Calculated properties

optB88-vdW run on Ga2NP [P3m1] finished: density of states within about 0.2 eV of the Fermi level = 0.084 states/eV per atom
DFT-PBEsol run on TlBiW2O6 [#25] finished: volume = 12.9 Å³/atom